compound, system, theory, remark, result
"bare α-quartz SiO2(0001), closed by siloxane bridges", "band of the rock of CH3 bonded to N (the 3rd highest in wavenumber of 4 such; one mode per cell) at the reacting site after the step SiMe3(NMe2) → SiMe3* + NMe2*, 1.4 nm² cell", r2SCAN+rVV10, not checked against measurements; the product may have lower forms, "infrared intensity (per cell, field normal to the surface) 0.0 km/mol"
amorphous Ga-Zn mixed oxide with a molar Ga-to-Zn ratio of 1:2, "O atom (bonded to 4 Zn; 2.90 Å from the defect) at an O vacancy holding two H (charge 0; as two H on metals; the missing O was bonded to 1 Ga and 3 Zn; nearest metals Zn at 2.0 Å, Ga at 2.2 Å, Zn at 2.3 Å, Zn at 2.3 Å and Ga at 3.3 Å)", LAK on r2SCAN geometries, such values missed their lab check; a learned potential made the glass, quadrupole coupling C_Q of ¹⁷O 2.30 MHz
adsorbate-free W(110), "C atom (in C2H6Ga; bonded to 3 H and Ga, and to W of the surface) of the adsorbed product of the step GaMe3 → GaMe2* + Me*, areal coverage of 0.88 per square nanometer", RPBE ΔSCF on r2SCAN+rVV10 geometries, "its lab check passed, but had no case like this; the product may have lower forms", "core-level C 1s binding energy (from the Fermi level, calibrated to one measured line) 283.46 eV"
bilayer of PtSSe (Se-Pt-S from the bottom) on ZrS2 in AbC BaC stacking, "site order bottom to top, uppercase = anion, coherently strained layers", rev-vdW-DF2, not checked against measurements; sensitive to the choice of valence shells, energy relative to AbC AcB stacking 19.06 meV per unit cell; interlayer spacing between the facing atomic planes 3.059 Å